Within HSE06, CaIn2O4 [#11] is found to have a transverse speed of sound in a polycrystal of 2.739 km/s and an elastic Debye temperature of 377.7 K.